r2SCAN+D3(BJ) predicts that a neutral As-on-Al antisite (site 1 of 5) in GaAl5As5Sb in P3m1 (calculated in a cell of 48 atoms) has a theoretical maximum bandgap in the neighbourhood of the Fermi energy of 0.201 eV and a theoretical electronic gap between occupied and empty levels of 0.201 eV. PBEsol+U predicts that a Ga-on-Cd substitution in Cs2CdNiF6 in Fm-3m (site fraction 1/4) (remark: not the ground state; doubtful: the moment doesn't fit the electron count, so bands are partly filled on this k-mesh) has a theoretical maximum bandgap in the neighbourhood of the Fermi energy of 2.861 eV and a theoretical electronic gap between occupied and empty levels of 0.000 eV.